Compound  Theory  Remark  Electronic reaction energy [eV]  Reaction free energy with each gas at 1 bar (200 °C) [eV]  Reaction free energy with each gas at 1 bar (300 °C) [eV]  Reaction free energy with each gas at 1 bar (400 °C) [eV]
reaction 1/2 [ScBr3]2(g) + 15/2 SiH2I2(g) → ScSi(s) + 5 SiHI3(g) + 3/2 SiBr2(g) + 5 H2(g)  RPBE//rev-vdW-DF2  this method missed its lab check, putting depositions too far uphill  3.54  1.66  1.32  0.96
the reaction MoCp2Cl2(g) + 2 Al(CH3)3(g) → Mo(s) + 2 Al(CH3)2Cl(g) + 2 CpH(g) + 1/2 CH3CCH(g) + 1/2 CH4(g)  RPBE//rev-vdW-DF2  this method missed its lab check, putting depositions too far uphill  -0.78  -2.40  -2.72  -3.02